First-principles data

Task: estimate the RPBE on r2SCAN geometries result for La-for-Ta substitution in amorphous TaN (averaged over the different sites) (remark: not checked against measurements; a learned potential made the glass; some hops don't start from their lowest state; some hops differ from the host atom's; only 2 sites gave a value; sites were chosen for an easy hop of the host's atom).
Answer: defect-pair binding energy with a neighbouring V_Ta (positive: attractive, negative: repulsive) 1.59 eV

Q: What does r²SCAN give for Sn-for-Ta substitution in amorphous Ta4N (averaged over the different sites) (remark: not checked against measurements; a learned potential made the glass; some hops don't start from their lowest state; some hops differ from the host atom's; only 2 sites gave a value; sites were chosen for an easy hop of the host's atom)?
A: The defect-pair binding energy with a neighbouring V_Ta (positive: attractive, negative: repulsive) is 0.33 eV.

Q: What does r²SCAN give for Ag-for-Ta substitution in amorphous Ni50Ta50 (averaged over the different sites) (remark: not checked against measurements; a learned potential made the glass; only 2 sites gave a value; sites were chosen for an easy hop of the host's atom)?
A: The defect-pair binding energy with a neighbouring V_Ta (positive: attractive, negative: repulsive) is 0.14 eV and the ΔE‡ for the hop into a neighboring Ta vacancy is 0.18 eV.

Q: What does RPBE on r2SCAN geometries give for Sb-for-Ta substitution in amorphous Ta4N5 (averaged over the different sites) (remark: not checked against measurements; a learned potential made the glass; some hops differ from the host atom's; some hops don't start from their lowest state; sites were chosen for an easy hop of the host's atom)?
A: The defect-pair binding energy with a neighbouring V_Ta (positive: attractive, negative: repulsive) is 0.05 eV.